DFT results

r2SCAN meta-GGA run on tantalum carbide [Fm3̄m, No. 225], free-standing (100) nanofilm (thickness 1.79 nm), number of atomic layers N = 8 (remark: this method missed its lab check on elements' work functions) finished: work function = 3.57 eV
rev-vdW-DF2//r2SCAN+rVV10 run on Ir(111) + 0.25 ML O (fcc hollow, 2×2) + 11.8 F/nm², in-plane supercell area: 1.02 nm2 (remark: a rebuilt layer, which a real surface needn't reach; r2SCAN+rVV10 missed its lab check on level shifts; r2SCAN+rVV10's magnetism here may be an artefact) finished: work function = 8.49 eV, modification-induced work function change, ΔΦ = 2.65 eV
r2SCAN meta-GGA run on ditantalum nitride [P3̄m1, No. 164], free-standing (0001) nanofilm (thickness 3.92 nm), 24 atomic layers thick, Ta surface and N subsurface layers on each side, 1.26 Å apart before relaxation (remark: this method missed its lab check on elements' work functions) finished: work function = 4.91 eV
rev-vdW-DF2 run on adlayer of RuCp on Al/Ru-terminated RuAl(110), periodic surface cell of 1.77 square nanometres (remark: at best metastable in rev-vdW-DF2; a forced packing, past saturation) finished: work function Φ at 4.5 nm⁻² = 3.75 eV, mean atoms-in-molecules (Bader) net charge per adsorbate at 4.5 per square nanometre = -0.36 e